Crystal & Symmetry & Case & Method & Remark & Result \\
\hline
CdCoOS & - & thin (100)-oriented layer, about 11 Å thick (on the ordered crystal's own axes), with Zn for the outermost Cd & DFT-r2SCAN & doubtful: the cells may differ in a second way, such as a distortion that only some of them made, so their differences needn't come from the stated change & work function Φ 5.24 eV \\
Ta2NbAl2 & P4/mbm & - & PET-MAD-S 1.6 (machine-learned potential) & - & lowest zone-center optical phonon frequency (negative if imaginary) 82.92 cm^-1 \\
La2CoNiO6 (11-20) surface & R-3 & 8.1 Å film & DFT-PBEsol & doubtful & spin polarisation near the Fermi level -61.53 % \\
LaZn2GaGe (100) surface & Imm2 & 8.5 Å film & DFT-HSE06 & - & theoretical band gap 0.00 eV \\